1. amorphous W<sub>39</sub>Si<sub>23</sub>N<sub>38</sub>, without spin: DFT (r2SCAN) (remark: not checked against measurements; a learned potential made the glass; rough, from one cell) bulk modulus 190 GPa
2. AlOs (#221): DFT (r2SCAN) bulk modulus (uniform strain with no internal relaxation) 260 GPa
3. amorphous Ti<sub>35</sub>Al<sub>15</sub>N<sub>50</sub>, without spin: DFT (r2SCAN) (remark: not checked against measurements; a learned potential made the glass; rough, from one cell) bulk modulus 170 GPa
4. amorphous TaB<sub>2</sub>, without spin: DFT (r2SCAN) (remark: not checked against measurements; a learned potential made the glass; rough, from one cell) bulk modulus 250 GPa
5. NbN (#187): DFT (r2SCAN) bulk modulus (uniform strain with no internal relaxation) 333 GPa
6. amorphous Hf<sub>41</sub>Si<sub>11</sub>N<sub>48</sub>, without spin: DFT (r2SCAN) (remark: not checked against measurements; a learned potential made the glass; rough, from one cell) bulk modulus 170 GPa
7. amorphous Ni<sub>60</sub>Nb<sub>40</sub>, without spin: DFT (r2SCAN) (remark: not checked against measurements; a learned potential made the glass; rough, from one cell) bulk modulus 210 GPa
8. CoSi (P213): DFT (r2SCAN) bulk modulus (uniform strain with no internal relaxation) 252 GPa